Simulation summary

compound  system  theory  remark  O K-edge XANES peak height (absolute cross section, peak 1 of 3) [Mb]  cross section at the 2nd of 3 maxima in the O K-edge NEXAFS [Mb]  O K-edge NEXAFS cross section at the 3rd of 3 maxima [Mb]
InGaZnO$_4$ in the amorphous state  O atom (neighbours Ga at 1.81 Å (which has 4 O), In at 2.06 Å (6 O), In at 2.10 Å (5 O)), defect-free, melt-quenched sample 8, broadened by 1 eV, energy scale aligned to the experimental peak of ZnO  LAK with a full core hole on r²SCAN geometries  not checked against measurements; a learned potential made the glass  0.75  0.84  0.75